Calculated properties

| Formula | Space group | Method | Result |
|---|---|---|---|
| AgMoO6As | P2_12_12_1 | r²SCAN + SOC | valence spin splitting 22 meV; valence spin splitting coefficient α 0.12 eV Å; conduction spin splitting 0.00 meV |
| CsMgP | P4/nmm | r²SCAN + SOC | valence spin splitting 0.00 meV; valence spin splitting coefficient α 0.00 eV Å; conduction spin splitting 0.00 meV; conduction spin splitting coefficient α 0.00 eV Å |
| CaCsPO4 | P2_1/m | r²SCAN + SOC | valence spin splitting 0.00 meV; valence spin splitting coefficient α 0.00 eV Å; conduction spin splitting 0.00 meV; conduction spin splitting coefficient α 0.00 eV Å |
| Ca2Rb2Si3O9 | Pc | r²SCAN + SOC | valence spin splitting 2 meV; conduction spin splitting 0.00 meV |
| InZnTlBr4 | P2_1/m | r²SCAN + SOC | valence spin splitting 0.00 meV; valence spin splitting coefficient α 0.00 eV Å; conduction spin splitting 0.00 meV; conduction spin splitting coefficient α 0.00 eV Å |
| NaBrCl3 | P1 | r²SCAN + SOC | valence spin splitting 18 meV; conduction spin splitting 13 meV; conduction spin splitting coefficient α 0.08 eV Å |
| TaN | I4_1md | r²SCAN + SOC | valence spin splitting 300 meV; conduction spin splitting 180 meV |
| Ba4CaZr5O15 | I-42m | r²SCAN + SOC | valence spin splitting 0.00 meV; conduction spin splitting 0.00 meV |
| C5H9N3 | P2_12_12_1 | r²SCAN + SOC | valence spin splitting 0.00 meV; conduction spin splitting 0.00 meV |
| C6H16GeI2P2 | P-1 | r²SCAN + SOC | valence spin splitting 0.00 meV; valence spin splitting coefficient α 0.00 eV Å; conduction spin splitting 0.00 meV; conduction spin splitting coefficient α 0.00 eV Å |
| SnBSe3 | P1 | r²SCAN + SOC | valence spin splitting 25 meV; valence spin splitting coefficient α 0.37 eV Å; conduction spin splitting 40 meV |
| AgH4Te | C2/m | r²SCAN + SOC | valence spin splitting 0.00 meV; valence spin splitting coefficient α 0.00 eV Å; conduction spin splitting 0.00 meV; conduction spin splitting coefficient α 0.00 eV Å |
| AlYSrS4 | P2_1/m | r²SCAN + SOC | valence spin splitting 0.00 meV; valence spin splitting coefficient α 0.00 eV Å; conduction spin splitting 0.00 meV; conduction spin splitting coefficient α 0.00 eV Å |
| Ca2As2O7 | P-1 | r²SCAN + SOC | valence spin splitting 0.00 meV; valence spin splitting coefficient α 0.00 eV Å; conduction spin splitting 0.00 meV; conduction spin splitting coefficient α 0.00 eV Å |
| AlAsTe | P213 | r²SCAN + SOC | valence spin splitting 18 meV; conduction spin splitting 4 meV |
| TlRbGeI4 | I4mm | r²SCAN + SOC | valence spin splitting 0.00 meV; conduction spin splitting 0.00 meV; conduction spin splitting coefficient α 0.19 eV Å |
| PbCa2Br6 | C2/m | r²SCAN + SOC | valence spin splitting 0.00 meV; valence spin splitting coefficient α 0.00 eV Å; conduction spin splitting 0.00 meV; conduction spin splitting coefficient α 0.00 eV Å |
| ScCu2YO2Se2 | P4mm | r²SCAN + SOC | valence spin splitting 0.00 meV; conduction spin splitting 0.00 meV |
| C8H16Cl3N4S2Sb | P-1 | r²SCAN + SOC | valence spin splitting 0.00 meV; valence spin splitting coefficient α 0.00 eV Å; conduction spin splitting 0.00 meV; conduction spin splitting coefficient α 0.00 eV Å |
| ZnKCsH4 | Cmcm | r²SCAN + SOC | valence spin splitting 0.00 meV; valence spin splitting coefficient α 0.00 eV Å; conduction spin splitting 0.00 meV; conduction spin splitting coefficient α 0.00 eV Å |
| Ta2O9Se2 | P2_1/c | r²SCAN + SOC | valence spin splitting 0.00 meV; valence spin splitting coefficient α 0.00 eV Å; conduction spin splitting 0.00 meV; conduction spin splitting coefficient α 0.00 eV Å |
| C12H14N4S2 | P-1 | r²SCAN + SOC | valence spin splitting 0.00 meV; valence spin splitting coefficient α 0.00 eV Å; conduction spin splitting 0.00 meV; conduction spin splitting coefficient α 0.00 eV Å |
| In2LiKBr8 | I-4m2 | r²SCAN + SOC | valence spin splitting 4 meV; valence spin splitting coefficient α 0.05 eV Å; conduction spin splitting 0.00 meV |
| In2BiKCl6 | R3 | r²SCAN + SOC | valence spin splitting 1 meV; conduction spin splitting 100 meV; conduction spin splitting coefficient α 0.42 eV Å |
| Mg9Si5 | R32 | r²SCAN + SOC | valence spin splitting 0.00 meV; conduction spin splitting 1 meV |
| K4ThSe4 | C2/m | r²SCAN + SOC | valence spin splitting 0.00 meV; valence spin splitting coefficient α 0.00 eV Å; conduction spin splitting 0.00 meV; conduction spin splitting coefficient α 0.00 eV Å |
| Li3HSe | Pm-3m | r²SCAN + SOC | valence spin splitting 0.00 meV; valence spin splitting coefficient α 0.00 eV Å; conduction spin splitting 0.00 meV; conduction spin splitting coefficient α 0.00 eV Å |
| KRaBiO4 | I4mm | r²SCAN + SOC | valence spin splitting 86 meV; conduction spin splitting 6 meV; conduction spin splitting coefficient α 0.21 eV Å |
| NbKCs2Po4 | I-42m | r²SCAN + SOC | valence spin splitting 13 meV; valence spin splitting coefficient α 0.30 eV Å; conduction spin splitting 5 meV; conduction spin splitting coefficient α 0.18 eV Å |
| CdTlK2F5 | Immm | r²SCAN + SOC | valence spin splitting 0.00 meV; valence spin splitting coefficient α 0.00 eV Å; conduction spin splitting 0.00 meV; conduction spin splitting coefficient α 0.00 eV Å |
| ScHTe | P-6m2 | r²SCAN + SOC | valence spin splitting 0.00 meV; conduction spin splitting 1 meV |
| Fr2LiAcCl6 | Fm-3m | r²SCAN + SOC | valence spin splitting 0.00 meV; valence spin splitting coefficient α 0.00 eV Å; conduction spin splitting 0.00 meV; conduction spin splitting coefficient α 0.00 eV Å |